Simulation summary

At the rev-vdW-DF2//r2SCAN+rVV10 level, the etch reaction ZnF2(s) + N2H4(g) → ZnF2(N2H4)(g) of solid ZnF2 [P42/mnm] (remark: only r2SCAN+rVV10 has a lab check's verdict) shows an overall reaction energy, normalised to the number of atoms removed of 1.23 eV.

At the RPBE//r2SCAN+rVV10 level, the etch reaction CuCl2(s) + 2 iPrOH(g) → Cu(OiPr)2(g) + 2 HCl(g) of bulk CuCl2 [C2/m] (remark: only r2SCAN+rVV10 has a lab check's verdict) shows an overall reaction energy, normalised to the number of atoms removed of 1.91 eV.

According to RPBE//r2SCAN+rVV10, the reaction Zr* + 4 F* + 3 Hdmae(g) → ZrF(dmae)3(g) + 3 HF(g) (dmae = 2-dimethylaminoethoxide) at the added Zr atom (originally bonded to 6 F) on β-ZrF4(100) bearing one additional ZrF4 unit (1.54 nm² supercell) (remark: r2SCAN+rVV10 missed its lab check on which materials etch) has an overall reaction energy, normalised to the number of atoms removed of 1.59 eV.

At the rev-vdW-DF2//r2SCAN+rVV10 level, the etch reaction AlF3(s) + 3 Htfac(g) → Al(tfac)3(g) + 3 HF(g) (tfac = trifluoroacetylacetonate) of solid AlF3 [R-3c] (remark: only r2SCAN+rVV10 has a lab check's verdict) shows an overall reaction energy, normalised to the number of atoms removed of 1.81 eV.